[r2SCAN] TlGeRuO6 (No. 149): formation energy per atom = -1.2 eV atom⁻¹
[r2SCAN] LaAg3Ga2 (Cmmm): formation energy per atom = -0.3 eV atom⁻¹
[r2SCAN] CaMg2TeO6 (No. 146): formation energy per atom = -2.4 eV atom⁻¹
[r2SCAN] Ti4Mo3 (No. 8): formation energy per atom = -0.1 eV atom⁻¹
[r2SCAN] MgMnAu2 (No. 123): formation energy per atom = -0.5 eV atom⁻¹
[r2SCAN] BaBe2Ge2O7 (No. 31): formation energy per atom = -2.5 eV atom⁻¹
[r²SCAN+rVV10] C12H4Cl3O5S5 (No. 2): formation energy per atom = -0.2 eV atom⁻¹
[r2SCAN] Mn6Co5Ni (No. 71): formation energy per atom = -0.2 eV atom⁻¹
[r2SCAN] Sc2Mn4Si5 (No. 72): formation energy per atom = -0.5 eV atom⁻¹
[r2SCAN] Hf2ZrGa2 (No. 127): formation energy per atom = -0.5 eV atom⁻¹
[r2SCAN] V2FePt6 (No. 189): formation energy per atom = -0.4 eV atom⁻¹
[r²SCAN+rVV10] Rb2LiHgCl5 (No. 36): formation energy per atom = -1.8 eV atom⁻¹
[r²SCAN+rVV10] CoSbSe3 (No. 62): formation energy per atom = -0.3 eV atom⁻¹
[r²SCAN+U] MgCoMn3O8 (No. 12): formation energy per atom = -1.9 eV atom⁻¹
[r2SCAN] Y5Rh4Cu (No. 123): formation energy per atom = -0.7 eV atom⁻¹
[r2SCAN] Zr3Ni2IrAl3 (No. 189): formation energy per atom = -0.8 eV atom⁻¹
[r²SCAN+rVV10] KMgPdCl6 (C2): formation energy per atom = -1.5 eV atom⁻¹
[r2SCAN] Zn2MnAl3S8 (No. 166): formation energy per atom = -1.1 eV atom⁻¹
[r²SCAN+U+rVV10] Ba2NiBr6 (P21/c): formation energy per atom = -1.9 eV atom⁻¹
[r²SCAN+U] rubidium hexafluoromanganate(IV) (No. 186): formation energy per atom = -2.9 eV atom⁻¹
[r²SCAN+rVV10] AuBi2Sb2 (No. 12): formation energy per atom = 0.0 eV atom⁻¹
[r²SCAN+U] K4LiPu3O8 (C2/m): formation energy per atom = -2.6 eV atom⁻¹
[r2SCAN] Rh6Pt (No. 12): formation energy per atom = 0.0 eV atom⁻¹
[r2SCAN] Co4Pt (No. 87): formation energy per atom = 0.0 eV atom⁻¹
[r2SCAN] La4AlGe (No. 216): formation energy per atom = -0.4 eV atom⁻¹
[r²SCAN+rVV10] C16H16NOP (No. 4): formation energy per atom = -0.1 eV atom⁻¹
[r2SCAN] LaRhSn3 (No. 10): formation energy per atom = -0.7 eV atom⁻¹
[r²SCAN+rVV10] Rb3Ac3NpSe8 (No. 166): formation energy per atom = -2.0 eV atom⁻¹
[r²SCAN+rVV10] YSbTe (No. 62): formation energy per atom = -1.3 eV atom⁻¹
[r2SCAN] Sc2Pd6B (P4/mmm): formation energy per atom = -0.8 eV atom⁻¹
[r²SCAN+U] Ce2U2O7 (No. 227): formation energy per atom = -3.7 eV atom⁻¹
[r²SCAN+U+rVV10] Co2PdBr6 (No. 15): formation energy per atom = -0.5 eV atom⁻¹